Computed values

DFT-HSE06 predicts that ordered Al2Se2Te0.5S0.5 [Pmm2, No. 25] has a density of 3.449 g/cm3, a mean NN distance of 2.368 Å, a unit-cell edge length a of 7.126 Å, a lattice constant b of 7.131 Å, a lattice constant c of 11.06 Å and an average distance d_avg from Al to the 4 nearest atoms of 2.422 Å.

DFT-r2SCAN predicts that K2MgZrSeS3 [Pm, No. 6] has a density of 3.208 g/cm3, a mean NN distance of 2.746 Å, a unit-cell edge length a of 6.750 Å, a lattice constant b of 3.862 Å, a lattice constant c of 7.667 Å and a lattice angle β of the conventional cell of 107.2 deg.

DFT-PBEsol gives Ni8Au3 [C2/m] a density of 13.08 g/cm3, a mean NN distance of 2.464 Å, a unit-cell edge length a of 8.077 Å, a lattice constant b of 3.700 Å, a lattice constant c of 9.343 Å and a lattice angle β of the conventional cell of 105.4 deg.

r2SCAN+D3(BJ) gives YSc2H3I6 [Cm, No. 8] a density of 5.286 g/cm3, a mean NN distance of 2.571 Å, a unit-cell edge length a of 6.689 Å, a lattice constant b of 11.59 Å, a lattice constant c of 7.963 Å and a lattice angle β of the conventional cell of 106.2 deg.

DFT-r2SCAN gives ordered Hf0.25Zr0.75PtPd2 [I4/mmm, No. 139] a density of 13.48 g/cm3, a mean NN distance of 2.809 Å, a unit-cell edge length a of 7.959 Å, a lattice constant c of 8.102 Å, an average distance d_avg from Hf to the 12 nearest atoms of 2.825 Å and an average distance d_avg from Zr to the 12 nearest atoms of 2.833 Å.

r2SCAN+D3(BJ) predicts that HfZr2S6 [P-31m, No. 162] has a density of 4.532 g/cm3, a mean NN distance of 2.541 Å and an average distance d_avg from Hf to the 6 nearest atoms of 2.535 Å.

r2SCAN+D3(BJ) gives Lu2In4C3At6 [C2/m, No. 12] a density of 8.782 g/cm3, a mean NN distance of 2.708 Å, a unit-cell edge length a of 6.741 Å, a lattice constant b of 11.28 Å, a lattice constant c of 10.47 Å and a lattice angle β of the conventional cell of 91.02 deg.

DFT-r2SCAN predicts that Y2CoNi3Si2Ge2 [I212121, No. 24] has a density of 6.717 g/cm3, a mean NN distance of 2.464 Å, a unit-cell edge length a of 5.640 Å, a lattice constant b of 5.645 Å, a lattice constant c of 19.08 Å and an average distance d_avg from Ge to the 4 nearest atoms of 2.354 Å.

DFT-HSE06 predicts that LiBS2 (lithium metathioborate) [I-42d, No. 122] has a density of 2.324 g/cm3, a mean NN distance of 2.051 Å, a unit-cell edge length a of 5.336 Å, a lattice constant c of 8.216 Å and an average distance d_avg from S to the 2 nearest atoms of 1.932 Å.

DFT-r2SCAN predicts that Ir2Cu2S5O [P1, No. 1] has a density of 7.059 g/cm3, a mean NN distance of 2.152 Å, a unit-cell edge length a of 5.885 Å, a lattice constant b of 5.925 Å, a lattice constant c of 5.990 Å and an average distance d_avg from O to the 3 nearest atoms of 2.047 Å.

DFT-r2SCAN predicts that Mg2NiS3O [Amm2, No. 38] has a density of 3.260 g/cm3, a mean NN distance of 2.120 Å, a unit-cell edge length a of 3.423 Å, a lattice constant b of 8.825 Å, a lattice constant c of 7.402 Å and an average distance d_avg from O to the 4 nearest atoms of 2.041 Å.

DFT-r2SCAN predicts that Nb3TaVN5 [Cm, No. 8] has a density of 9.239 g/cm3, a mean NN distance of 2.165 Å, a unit-cell edge length a of 7.593 Å, a lattice constant b of 2.920 Å, a lattice constant c of 9.880 Å and a lattice angle β of the conventional cell of 107.7 deg.

DFT-r2SCAN predicts that Hf6RuS [P-1, No. 2] has a density of 12.36 g/cm3, a mean NN distance of 2.475 Å, a unit-cell edge length a of 5.161 Å, a lattice constant b of 5.858 Å, a lattice constant c of 5.885 Å and an average nearest-neighbor distance for hafnium atoms of 2.472 Å.

DFT-r2SCAN predicts that Co2NiPt3Si6 [Pm, No. 6] has a density of 10.01 g/cm3, a mean NN distance of 2.337 Å, a unit-cell edge length a of 5.801 Å, a lattice constant b of 3.311 Å, a lattice constant c of 8.045 Å and a lattice angle β of the conventional cell of 93.19 deg.

DFT-PBEsol predicts that ordered Mg0.5Zn0.5InSiN3 [P1, No. 1] has a density of 5.327 g/cm3, a mean NN distance of 1.853 Å, a unit-cell edge length a of 5.156 Å, a lattice constant b of 5.661 Å, a lattice constant c of 5.662 Å and an average distance d_avg from Zn to the 4 nearest atoms of 2.056 Å.

r2SCAN+rVV10 gives Bi3GaS3Se3 [Pm, No. 6] a density of 6.381 g/cm3, a mean NN distance of 2.602 Å, a unit-cell edge length a of 6.902 Å, a lattice constant b of 4.002 Å, a lattice constant c of 10.11 Å and a lattice angle β of the conventional cell of 106.3 deg.